At the r2SCAN ΔSCF on r2SCAN+rVV10 geometries level, a C atom (in C7H9; bonded to H and 2 C, and to Ru of the surface; C-C 1.43 to 1.45 Å, C-surface Ru 2.23 Å; one of 3 alike) of the adsorbed product of the step Ru(EtCp)2 → Ru(EtCp)* + EtCp* on Ru(0001) with one hcp-bound O atom per four top-layer Ru atoms (2×2 periodicity) (adsorbed at a surface density of 0.99 × 10¹⁴ per cm²) (remark: not checked against measurements; the product may have lower forms) shows a core-level C 1s binding-energy shift (relative to C bonded to H, 2 C and Ru in gaseous Ru(EtCp)2, the lower in binding energy of 2 such, after adding the adsorbate-free surface's work function) of -0.47 eV, an initial-state part of the C 1s shift (relative to C bonded to H, 2 C and Ru in gaseous Ru(EtCp)2, the lower in binding energy of 2 such, after adding the adsorbate-free surface's work function) of 1.86 eV and a final-state (screening) part of the C 1s shift (relative to C bonded to H, 2 C and Ru in gaseous Ru(EtCp)2, the lower in binding energy of 2 such, after adding the adsorbate-free surface's work function) of -2.33 eV.
At the rev-vdW-DF2 level, the elementary step CoCl2* → CoCl* + Cl* on CoSi(100) (Co/Si termination, Si precoverage 13.7 nm⁻²) (periodic surface cell of 1.17 square nanometres) (remark: this method missed its lab check on clean surfaces' barriers; the saddle has no imaginary mode on a rigid slab) shows an apparent activation energy relative to the gas-phase reactant of -3.69 eV and a transition-state destabilization relative to the clean surface, both energies referenced to the gas (positive = less stable) of -0.36 eV.
According to HSE06 hybrid DFT, a Ba_Sb center in orthorhombic diantimony triselenide (4c Wyckoff site, 6 Se neighbors, mean distance 2.95 Å) has a d_min(Ba–Se), q = +1 of 3.14 angstrom, a displacement of Ba from the lattice site in charge state +1 of 0.75 angstrom, a d_min(Ba–Se), q = -1 of 3.16 angstrom and a displacement of Ba from the lattice site in charge state -1 of 0.53 angstrom.
At the r2SCAN+rVV10//rev-vdW-DF2 level, Si3H8* → SiH3SiHSiH3* + H* on Si-terminated C54-TiSi2(111) with preadsorbed N(CH3)2 at 3.7 nm⁻² (periodic surface cell of 1.36 square nanometres) (remark: the same calculation in rev-vdW-DF2 missed its lab check on clean surfaces' barriers; the layer rearranges into a higher form than its reference, and a lower one may exist; any barrier to entering the layer is left out) shows an apparent activation energy relative to the gas-phase reactant of 0.13 eV.
According to optB88-vdW//rev-vdW-DF2, AlCl3* dissociation into AlCl2* and Cl* on Al-terminated Al3Ti(110) with 6.4 preadsorbed I atoms per nm² (periodic surface cell of 1.4 square nanometres) (remark: the same calculation in rev-vdW-DF2 missed its lab check on clean surfaces' barriers; the layer has a lower arrangement that the search missed; the saddle has no imaginary mode on a rigid slab; getting through the layer probably has a higher barrier; the saddle is mainly another motion than the bond's breaking) has an apparent activation energy relative to the gas-phase reactant of 0.71 eV.
According to r2SCAN meta-GGA, a Ga atom (neighbours O at 1.84, 1.90, 1.93 and 1.98 Å; H at 1.89 Å; nearest metal Zn at 2.89 Å; 1.89 Å from the defect) at an O vacancy holding one H (charge 0; as H on metal; the missing O was bonded to 2 In and 1 Ga; nearest metals Ga at 1.6 Å, In at 1.7 Å, Ga at 3.3 Å, In at 3.4 Å and Zn at 3.5 Å) in amorphous oxide with a metal composition of In:Ga:Zn = 2:1:2 (remark: a learned potential made the glass; it may ionize in a larger cell; this form is never the stable one in HSE06) has a site-projected s spin magnetisation (PAW sphere) of 0.002 electrons, a p-projected spin density integrated over the atomic PAW sphere of 0.006 electrons and a d-projected spin population within the atomic PAW sphere of 0.004 electrons.
At the r2SCAN+rVV10//rev-vdW-DF2 level, HCOOH* → COOH* + H* on Cp-precovered Rh(111) (1.3 Cp/nm²) (periodic surface cell of 1.57 square nanometres) (remark: the same calculation in rev-vdW-DF2 missed its lab check on clean surfaces' barriers; the slab's lower magnetic state isn't used; the clean surface's cell may differ in width; the clean surface's value is doubtful) shows a transition-state destabilization relative to the clean surface, both energies referenced to the gas (positive = less stable) of -0.09 eV.
According to HSE06+D3(BJ)//r2SCAN+rVV10, a Ta monomer on bare InP(110) (remark: the same calculation in r2SCAN+rVV10 missed its lab check on metal adatoms; the adatom is metastable, as it's lower once it enters or rearranges the surface; it lies within the top layers, so is no ordinary adatom) has an adatom binding energy relative to the free atom (negative = bound) of -5.388 eV.
According to RPBE, an O vacancy defect near the polar-face SiO2/4H-SiC interface, model no. 3 (0.6 Å into the amorphous SiO2 from interface 1, the Si face, (0001), of 4H-SiC against SiO2, total charge 0, reaction: Si-Si + H2 → Si-H + H-Si) (remark: one path at one site in one model; not checked against measurements) has a ΔE_IS vs. neutral site + H2(g) of 0.12 eV, a saddle-point energy relative to the neutral site and H2 at infinite separation of 2.89 eV and a relative energy of the final state (zero: separated neutral site and H2 gas molecule) of 1.71 eV.
At the HSE06 on r2SCAN geometries level, an O atom (bonded to 1 In and 3 Zn; 3.12 Å from the defect) at an O vacancy (charge +2; the missing O was bonded to 3 In and 1 Zn; nearest metals In at 2.3 Å, In at 2.3 Å, In at 2.4 Å, Zn at 2.8 Å and Zn at 3.3 Å) in amorphous oxide with a metal composition of In:Ga:Zn = 2:1:3 (remark: such values missed their lab check; a learned potential made the glass) shows a ¹⁷O NMR quadrupolar coupling parameter C_Q of -1.93 MHz.
At the DFT-LDA level, wurtzite-type ZnO containing 8.33 at.% substitutional selenium on an anion basis (stress-free Zn48O44Se4 supercell, lowest-barrier unconstrained polarization reversal pathway found in 48 f.u.) (remark: not checked against measurements) shows an energy barrier for polarization reversal of 66.9 meV per formula unit.
According to HSE06 ΔSCF on r2SCAN geometries, B on Be's site next to Li on Be's site in wurtzite BeO (P63mc) (charge 0, atom: B with 4 O at 1.45 to 1.53 Å, part of the defect) (remark: such values missed their lab check, which had only other elements) has a B 1s core-level binding energy shift relative to substitutional B on the Be site in charge state +1 of -0.75 eV.
At the TASK level, near-interface V_O, amorphous Al2O3 on 1L MoS2 (6.2 Å from interface 1 in a-Al2O3, coordinated by 3 Al) (remark: one site in one model; shallow levels aren't counted; a nearby site is lower; a lower state of another sort isn't counted; includes a wider rearrangement of the stack; a lower structure may be missing) shows a lowest-energy charge state throughout the monolayer MoS2 gap of 2 e.
At the RPBE//r2SCAN+rVV10 level, the ligand transfer F* + SiHCl(CH3)2 → H* + SiFCl(CH3)2, which hands H to a top Zr atom (originally bonded to 5 F and 3 O) on fluorinated (-111) facet of m-ZrO2 carrying 18.0 F per square nanometre (in-plane supercell area: 1.33 nm2) (remark: not checked against measurements; the product has a lower form; the starting site has a lower form; the surface is metastable, as it has a lower form) shows a ΔE_rxn (separated reactants → separated products) of 0.78 eV and an E_des(product) of -0.27 eV.
According to r2SCAN+rVV10, initially bare WO3(001) (monoclinic phase) + 3.7 HBr/nm² adsorbed (in-plane supercell area: 1.08 nm2) (remark: from a provisional projection) has a mean ICOHP per Br–W bond, added Br with 1 W neighbours of -2.91 eV and a ⟨ICOBI⟩(Br–W), added Br, CN_W = 1 of 0.53.
At the r2SCAN ΔSCF on r2SCAN+rVV10 geometries level, a surface O atom (bonded to Ga and In, and to Ta of the adsorbate; 0.6 Å below the adsorbate-free surface's top heavy atom) beside the adsorbed product of the step O-H* + O-Ta(NMe2)4* → (O)2Ta(NMe2)3* + HNMe2 (earlier: Ta(NMe2)5 binds at O-H and loses NMe2 as HNMe2) on InGaZnO4 (amorphous, 6.9 surface OH per nm²) (adsorbed at a surface density of 0.86 × 10¹⁴ per cm²) (remark: its lab check passed, but had no case like this; one small patch, and a learned potential made the glass; the surface is metastable, as it has a lower form; the product may have lower forms) shows an E_B(O 1s) (adsorbate-free surface E_vac = 0, calibrated to one experimental line) of 535.51 eV, a ΔBE(O 1s) vs. the substrate peak of 0.96 eV, an O 1s CLS in the initial-state approximation, relative to the substrate peak of 0.83 eV and an O 1s XPS shift due to final-state effects, measured from the substrate's own peak of 0.13 eV.
According to r2SCAN meta-GGA, an In atom (bonded to 6 O; 2.54 Å from the defect) at interstitial H (charge -1; as a hydroxyl; nearest metals In at 2.4 Å, In at 2.5 Å, In at 2.5 Å, In at 2.9 Å and Ga at 3.2 Å) in a-In-Ga-O (cation ratio In:Ga = 2:1) (remark: such values missed their lab check, which had only other elements; a learned potential made the glass; it may ionize in a larger cell; metals trap two of the electrons, and in HSE06 such forms are almost never as stable as charge +1; includes a lasting rearrangement of the glass) has a ¹¹⁵In C_Q of -195 MHz and an electric-field-gradient (EFG) asymmetry η of 0.40.
At the r2SCAN meta-GGA level, an O atom (neighbours Ga at 1.87 Å (which has 3 O), Zn at 1.91 Å (4 O), Zn at 1.96 Å (4 O); 2.74 Å from the defect) at an O vacancy holding one H (charge -1; as H on metal; the missing O was bonded to 2 Ga and 1 Zn; nearest metals Zn at 1.7 Å, Ga at 1.7 Å, Ga at 2.1 Å, Zn at 3.4 Å and Ga at 3.5 Å) in a-Ga-Zn-O (cation ratio Ga:Zn = 1:1) (remark: not checked against measurements; a learned potential made the glass; metals trap two of the electrons; without the cell's charged background, about 0.2 eV higher per unit of positive charge; with the core hole its sign may differ) shows an initial-state O 1s core-level binding energy shift relative to the O average in the defect-free film of -0.64 eV and an initial-state O 1s core-level shift (CLS) from the same atom's binding energy in the pristine structure of -0.36 eV.
According to HSE06 hybrid DFT, Zn on Ga's site next to interstitial H in zinc-blende GaP (F-43m) (in its lowest form at each charge) (remark: not checked against measurements) has a relaxation volume in charge state 0 of 9.5 Å^3, a strain derivative of the formation energy in charge state 0 under tensile biaxial strain in the (001) plane of -60 meV/%, a lowest slope of formation energy vs. tensile strain among defect orientations, uniaxial stress along [110], charge 0 of -38 meV/% and a maximum ∂E_form/∂ε over orientations, uniaxial tension along [110] with lateral relaxation, charge state 0 of -20 meV/%.
According to r2SCAN+rVV10 on r2SCAN geometries, one extra W atom in amorphous SiC:H containing 42% H (E_F at midgap) (remark: not checked against measurements; the glass is a bond-switching model; no lower charge was tried) has a most stable charge state of 0.00 e.
At the RPBE//rev-vdW-DF2 level, the reaction NiCp(NO)* → Ni(cyclo[CCHCHCHCH])(NO)* + H* on Ni-terminated δ-Ni2Si(100) (axes b < a < c) (remark: an adsorbate's ring lies on the surface, and has nearly left its metal) shows an E_TS − E_IS, with the adsorbed reactant as initial state of 1.22 eV.
According to harmonic transition-state theory on RPBE//rev-vdW-DF2, the reaction Hf(NH)F* + H* → Hf(NH)* + HF* on Hf/N-terminated HfN(100) (remark: freeing the products takes more than this barrier; the path's real top is probably higher; a lower minimum lies just before the saddle; only an estimate, as no saddle converged; a reactant or product has no intact minimum) has a log10 of the forward rate constant in s⁻¹ at 200 °C, per site at unit coverages of -17.9, a log10 of the forward rate constant in s⁻¹ at 300 °C, per site at unit coverages of -12.5 and a log10 of the forward rate constant in s⁻¹ at 400 °C, per site at unit coverages of -8.6.
According to G0W0@ωB97X-D3(BJ)//ωB97X-D3(BJ), gaseous allyl (name: allyl radical) (remark: not checked against measurements) has a binding energy of occupied level 7, counted from the highest, with levels of like energy grouped of 16.5 eV, a binding energy of occupied level 8, counted from the highest, with levels of like energy grouped of 18.8 eV, a binding energy of occupied level 9, counted from the highest, with levels of like energy grouped of 21.6 eV, a binding energy of occupied level 10, counted from the highest, with levels of like energy grouped of 22.4 eV and a binding energy of occupied level 11, counted from the highest, with levels of like energy grouped of 25.2 eV.
At the HSE06 ΔSCF on r2SCAN+rVV10 geometries level, a surface N atom (bonded to Si, and to W of the adsorbate; accepting an H bond from N; level with the adsorbate-free surface's top heavy atom) beside the adsorbed product of the step N-WCl4* + N2H4 → N-WCl3(NHNH2)* + HCl (earlier: WCl5 binds at N-H and loses Cl as HCl) on β-Si3N4 (0001) with surface densities of 6.0 nm⁻² for NH2 and 6.0 nm⁻² for NH (adsorbed at a surface density of 0.67 × 10¹⁴ per cm²) (remark: its lab check passed, but had no case like this; the product may have lower forms) shows an E_B(N 1s) (adsorbate-free surface E_vac = 0, calibrated to one experimental line) of 400.54 eV and a ΔBE(N 1s) vs. the substrate peak of 0.11 eV.